Calculated properties

We ran transition-state theory on HSE06-D3(BJ)//r2SCAN+rVV10 on bis(N,N'-diisopropylacetamidinato)manganese adsorbed on a full inhibitor layer of (dimethylamino)trimethylsilane (bound by SiMe3(NMe2) + H* → SiC3H9* + C2H7N; 2.8 per nm²) on amorphous SiO2 with 4.1 OH per nm² (1.45 nm² cell, gas at 10 Pa) (remark: not checked against measurements; one patch of a glass that a learned potential made; the slab has a lower form; with estimated vibrations) and found that its log10 of the equilibrium fractional coverage by the intact molecule, ignoring reactions (250 °C) is -8.0.

When TiBr4 adsorbed on a full inhibitor layer of aniline (bound by aniline → C6H6N* + ½ H2; 5.4 per nm²), less one molecule per cell, on pristine Cu(111) (cell footprint 1.48 nm², gas pressure set to 10 Pa) is calculated with transition-state theory on r2SCAN+rVV10 (remark: not checked against measurements; with estimated vibrations), the log10 of the equilibrium fractional coverage by the intact molecule, ignoring reactions (400 °C) is -10.6.

When the reaction Ru(tmm)(CO)3 → Ru(tmm)(CO)2* + CO* (Ru(tmm)(CO)3 = tricarbonyl(trimethylenemethane)ruthenium) at a full inhibitor layer of (dimethylamino)trimethylsilane (bound by SiMe3(NMe2) → SiC3H9* + C2H6N*; 1.1 per nm²) on 0.25 ML O(hcp)/Ru(0001) in the (2×2) phase (surface cell area 1.76 nm²) is calculated with r2SCAN+rVV10 (remark: not checked against measurements; a higher saddle may lie on the way; from a constrained structure, not a true saddle; the inhibitors move aside, over an unknown barrier), the transition-state energy (relative to the separated reactants) is -1.74 eV, the activation barrier (from the adsorbed state) is 0.47 eV and the shift of the transition-state energy by the inhibitor (inhibited less uninhibited surface, each at its best site) is 1.08 eV.

We ran transition-state theory on rev-vdW-DF2//r2SCAN+rVV10 on the reaction Al(iBu)3 → C12H26Al* + H* (by C-H scission; Al(iBu)3 = triisobutylaluminium) at a full inhibitor layer of butanethiol (bound by BuSH → C4H9S* + ½ H2; 6.1 per nm²) on pristine W(110) (cell footprint 1.48 nm², gas pressure set to 10 Pa) (remark: not checked against measurements; from a constrained structure, not a true saddle; the final products' energy is unknown; with estimated vibrations) and found that its log10 of the net rate per site in s⁻¹, ignoring competing reactions (150 °C) is -59.0, its log10 of the net rate per site in s⁻¹, ignoring competing reactions (250 °C) is -48.5 and its log10 of the net rate per site in s⁻¹, ignoring competing reactions (350 °C) is -41.3.

We ran transition-state theory on optB88-vdW//r2SCAN+rVV10 on MoO2Cl2 adsorbed on a full inhibitor layer of octylphosphonic acid (bound by OctPO3H2 → PC8H18O3* + ½ H2; 5.9 per nm²), less one molecule per cell, on bare Mo(110) (1.54 nm² cell) (remark: not checked against measurements; it binds more strongly between the inhibitors; the reference layer relaxed to a lower form; with estimated vibrations) and found that its Arrhenius activation energy of molecular desorption (400 °C) is 0.84 eV, its log10 of the rate constant of molecular desorption in s⁻¹ (250 °C) is 8.3, its log10 of the rate constant of molecular desorption in s⁻¹ (400 °C) is 10.2 and its log10 of the rate constant of molecular desorption in s⁻¹ (550 °C) is 11.3.

We ran transition-state theory on optB88-vdW//r2SCAN+rVV10 on tricarbonyl(trimethylenemethane)ruthenium adsorbed on a full inhibitor layer of octylphosphonic acid (bound by OctPO3H2 → PC8H18O3* + ½ H2; 5.0 per nm²), less one molecule per cell, on bare TiN(100) (1.78 nm² cell, gas at 10 Pa) (remark: not checked against measurements; its electronic state is in doubt; with estimated vibrations) and found that its log10 of the equilibrium fractional coverage by the intact molecule, ignoring reactions (250 °C) is -8.0.

We ran transition-state theory on HSE06-D3(BJ)//r2SCAN+rVV10 on the reaction Hf(NMe2)4 → HfC8H24N4(H)* (in which the surface's O-H bond parts, with what it took from the surface in brackets; Hf(NMe2)4 = tetrakis(dimethylamido)hafnium) at a full inhibitor layer of 1-octanethiol (bound by OctSH + OH* → C8H17S* + H2O; 4.2 per nm²), less one molecule per cell, on amorphous HfO2 with 6.7 OH per nm² (1.19 nm² cell, gas at 10 Pa) (remark: not checked against measurements; from a constrained structure, not a true saddle; one patch of a glass that a learned potential made; the top may be a constrained point on the way into the layer; with estimated vibrations) and found that its Arrhenius activation energy of the reaction from the adsorbed state (250 °C) is 0.69 eV, its log10 of the rate constant of the reaction from the adsorbed state in s⁻¹ (250 °C) is 3.2, its log10 of the reverse rate constant in s⁻¹ (250 °C) is 3.0 and its log10 of the forward rate per site in s⁻¹, ignoring the reverse reaction (250 °C) is -5.5.

When (cyclopentadienyl)tris(dimethylamido)hafnium adsorbed on H-terminated Si(110) (one H per top-layer Si atom) (surface cell area 1.25 nm²) is calculated with rev-vdW-DF2//r2SCAN+rVV10 (remark: not checked against measurements), the molecular adsorption energy (negative if bound) is -0.59 eV.

When the reaction Ru(C5H5)* + H2 → RuH(C5H5)* + H* (with that H on an atom that held the fragment) on amorphous TiO2 with 4.1 OH/nm² after ruthenocene reacts as O-H* + RuCp2 → O-Ru(C5H5)* + CpH (cell footprint 1.46 nm², gas pressure set to 10 Pa) is calculated with transition-state theory on r2SCAN+rVV10 (remark: not checked against measurements; a lower path may exist; includes a rearrangement of the surface; one patch of a glass that a learned potential made), the Arrhenius activation energy of the reaction from the adsorbed state (250 °C) is 1.04 eV, the log10 of the prefactor of the reaction from the adsorbed state in s⁻¹ (250 °C) is 12.9, the log10 of the rate constant of the reaction from the adsorbed state in s⁻¹ (250 °C) is 2.8 and the log10 of the forward rate per site in s⁻¹, ignoring the reverse reaction (250 °C) is -4.5.

We ran transition-state theory on rev-vdW-DF2//r2SCAN+rVV10 on H2 adsorbed on amorphous WO3 with 4.1 OH per nm² (a model of tungsten's native oxide), carrying the product of O-H* + Mo(NtBu)2(NMe2)2 → O-Mo(NtBu)2(NMe2)* + HNMe2 (cell footprint 1.46 nm², gas pressure set to 10 Pa) (remark: not checked against measurements; one patch of a glass that a learned potential made; the precursor's own reaction is doubtful) and found that its log10 of the equilibrium fractional coverage by the intact molecule, ignoring reactions (250 °C) is -7.9.

We ran transition-state theory on HSE06-D3(BJ)//r2SCAN+rVV10 on the reaction Ru(tmm)(CO)3 → C7H5O3Ru* + H* (by C-H scission, and then H2O leaves to the gas; Ru(tmm)(CO)3 = tricarbonyl(trimethylenemethane)ruthenium) at a full inhibitor layer of aniline (bound by aniline + OH* → C6H6N* + H2O; 3.6 per nm²) on wz-CoO(0001) with 5.7 bridging OH nm⁻², as a model of the native oxide on cobalt (cell footprint 1.40 nm², gas pressure set to 10 Pa) (remark: not checked against measurements; an upper limit; from a constrained structure, not a true saddle; other bonds change too; with estimated vibrations) and found that its log10 of the reverse rate constant in s⁻¹ (250 °C) is 11.3.

We ran rev-vdW-DF2//r2SCAN+rVV10 on the reaction N-H* + Mo(PhEt)2 → N-Mo(PhEt)(PhEt·H)* (Mo(PhEt)2 = bis(ethylbenzene)molybdenum) on β-Si3N4(0001) with 6.0 OH and 6.0 NH per nm² (1.50 nm² cell) (remark: not checked against measurements; a structure isn't fully relaxed; the path runs on past a lower product; the slab has a lower form) and found that its reaction energy (from the separated reactants to the adsorbed products) is 3.86 eV.

When the reaction WF5* + H2 → WHF4* + HF on Cu2O(100) with a bridging-OH density of 5.6 nm⁻² (copper native-oxide model), holding the O-WF5* left when WF6 reacts with O-H* and releases HF (cell footprint 1.43 nm², gas pressure set to 10 Pa) is calculated with transition-state theory on rev-vdW-DF2//r2SCAN+rVV10 (remark: not checked against measurements; the path was followed in a higher electronic state), the Arrhenius activation energy of the reaction from the adsorbed state (250 °C) is 1.57 eV, the log10 of the rate constant of the reaction from the adsorbed state in s⁻¹ (250 °C) is -5.0, the log10 of the reverse rate constant in s⁻¹ (250 °C) is 9.5, the Arrhenius activation energy of desorption of the gaseous product (250 °C) is 0.37 eV, the log10 of the rate constant of desorption of the gaseous product in s⁻¹ (250 °C) is 11.6 and the log10 of the reaction probability per collision (250 °C) is -18.1.

When the reaction O-H* + HfCl4 → O-HfCl3* + HCl at a full inhibitor layer of (dimethylamino)trimethylsilane (bound by SiMe3(NMe2) + H* → SiC3H9* + C2H7N; 2.5 per nm²) on OH-terminated disordered RuO2 layer on Ru(0001) at 3.8 OH/nm², modelling native ruthenium oxide (cell footprint 1.57 nm², gas pressure set to 10 Pa) is calculated with transition-state theory on optB88-vdW//r2SCAN+rVV10 (remark: not checked against measurements; from a constrained structure, not a true saddle; its electronic state is in doubt; one patch of a glass that a learned potential made; other bonds change too; the inhibitors move aside, over an unknown barrier; the top may be a constrained point on the way into the layer; with estimated vibrations), the log10 of the rate constant of the reaction from the adsorbed state in s⁻¹ (250 °C) is 1.1.

We ran r2SCAN+rVV10 on MoO2Cl2 adsorbed on a full inhibitor layer of acetic acid (bound by AcOH → C2H3O2* + ½ H2; 7.2 per nm²), less one molecule per cell, on bare Pt(111) (1.67 nm² cell) (remark: not checked against measurements) and found that its molecular adsorption energy (negative if bound) is -0.75 eV.

When the reaction PH2(tBu) → PH(tBu)* + H* (PH2(tBu) = (tert-butyl)phosphine) on Si0.5Ge0.5(100)-(2×1), with one Cl on each dimer atom (1.22 nm² cell) is calculated with ωB97M-V//r2SCAN+rVV10 (remark: r2SCAN+rVV10 missed its lab check on barriers; a lower, reacted state exists; one random arrangement of the alloy), the activation barrier (from the adsorbed state) is 1.33 eV.